Simulation summary

crystal  case  functional  remark  result
amorphous indium gallium zinc oxide with an atomic ratio of In:Ga:Zn = 2:1:2  O atom (bonded to 1 Ga and 3 Zn; 3.50 Å from the defect) at interstitial H (charge +1; as a hydroxyl; nearest metals Zn at 2.5 Å, Zn at 2.6 Å, In at 2.8 Å, In at 2.8 Å and In at 3.2 Å)  r2SCAN meta-GGA  such values missed their lab check; a learned potential made the glass; includes a lasting rearrangement of the glass  quadrupole coupling C_Q of ¹⁷O 3.90 MHz; field-gradient asymmetry η 0.41
tetragonal ZrO2 in P42/nmc with Al at 6.25% and Si at 3.12% of the cation sites and O vacancies at 1.56% of the O sites for charge neutrality  0 GPa, Zr29Al2SiO63 quasirandom supercell, single configuration  HSE06 on r²SCAN+rVV10 geometries  not checked against measurements; the polar phase is strongly distorted  highest filled level relative to the polar Pca21 phase's (aligned at the anions) -0.04 eV; lowest empty level relative to the polar Pca21 phase's (aligned at the anions) 0.33 eV
HfO2 on GaN(0001)  O atom (bonded to 3 Hf at 2.05 to 2.14 Å; 3.0 Å from the defect's centre; 1.5 Å into the amorphous HfO2 from the interface at the N face (000-1) of GaN) at an N dangling bond (backed by three Ga) (charge -1; 1.1 Å into the GaN from the interface at the N face (000-1) of GaN) in a stack  PBEsol ΔSCF on HSE06 geometries  atoms' shifts narrowly missed their lab check; one small model of the interface  core-level O 1s binding-energy shift (relative to the mean line inside the amorphous HfO2 without the defect) -0.45 eV; initial-state part of the O 1s shift (relative to the mean line inside the amorphous HfO2 without the defect) -0.34 eV; final-state (screening) part of the O 1s shift (relative to the mean line inside the amorphous HfO2 without the defect) -0.11 eV
diffusion of the pair of substitutional Ru and a vacancy on Al sites along the Σ3 (112)[1-10] symmetric tilt grain boundary in L12 Al3Sc  -  r2SCAN meta-GGA  not checked against measurements  segregation energy from the same defect in bulk Al3Sc (negative if bound) -0.63 eV
polar orthorhombic (Pca21) Hf0.5Zr0.5O2 with Ti on 12.5% of the cation sites  (001) film at +2% biaxial strain, one quasi-random Hf14Zr14Ti4O64 cell, uniform polarization reversal with oxygen crossing the cation planes, through Pbcm  HSE06 on r²SCAN+rVV10 geometries  -  calculated band gap (at the transition state) 4.35 eV
SiH2CH3 adsorbed on Br-precovered (6.5 nm⁻²) Si-terminated NbSi2(10-12)  lateral cell area: 1.53 nm²  RPBE//rev-vdW-DF2  the same calculation in rev-vdW-DF2 missed its lab check on clean surfaces; the surface itself rearranges  formation energy (against CH4(g), SiH4(g) and H2(g)) 1.07 eV; change in adsorption energy from the clean surface (positive if weaker) 1.14 eV
c-Si  As_Si–As_Si center, net magnetization 0 μB (q = +2), 1 μB (q = +1)  r2SCAN meta-GGA  the pair isn't bound at some charges; from an extrapolated curve; such barriers missed their lab check, and real ones can be far lower  classical capture barrier from the configuration-coordinate curves (hole capture at charge +1) 0.01 eV
elementary step SiH2I2* → SiHI2* + H* on the Si termination of Mo3Si(110) at 7.4 nm⁻² Br precoverage  lateral cell area: 1.35 nm²  r²SCAN+rVV10//rev-vdW-DF2  not checked against measurements; the layer rearranges into a higher form than its reference, and a lower one may exist; an adsorbed state may be short-lived  reaction energy (each species adsorbed separately) 0.74 eV
non-crystalline Ga-Zn oxide of metal composition Ga:Zn = 1:2  O atom (bonded to 4 Zn at 1.88 to 2.06 Å), defect-free quenched configuration #5  LAK on r²SCAN geometries  such values missed their lab check; a learned potential made the glass; the sign means little, as η is near 1  quadrupole coupling C_Q of ¹⁷O -0.99 MHz
bare InP(110)  etch step *In + *PH2 + HBr(g) → *In-Br + PH3(g) (HBr turning PH2 into PH3; once the site has reacted with 2 HBr), 1.47 nm² cell  r²SCAN+rVV10  not checked against measurements; a better way to the gas may need less; the reference surface relaxed to a lower form  desorption energy of the gaseous product 1.21 eV
amorphous TiO2  reaction Ti-O + H2S → Ti-SH + H-O of one molecule with one Ti-O bond, at one 1.96 Å bond picked as typical, with the attacked Ti bonded to 6 O, and the leaving O to 3 Ti at angles of 99° and 102° to the bond  rev-vdW-DF2 on r²SCAN+rVV10 geometries  the same calculation in r2SCAN+rVV10 missed its lab check on reaction energies; a learned potential made the glass; other bonds change too; the search is unsure in glasses with a metal; the attacked bond doesn't fully break  reaction energy (from the free gas and the empty glass, negative if favourable) 2.41 eV
non-crystalline In-Ga oxide of metal composition In:Ga = 1:5  O atom (bonded to 1 In and 3 Ga; 3.10 Å from the defect) at an O vacancy (charge +2; the missing O was bonded to 3 Ga; nearest metals Ga at 2.0 Å, Ga at 2.0 Å, Ga at 2.3 Å, Ga at 2.8 Å and Ga at 3.0 Å)  HSE06 on r²SCAN geometries  such values missed their lab check; a learned potential made the glass  quadrupole coupling C_Q of ¹⁷O -2.92 MHz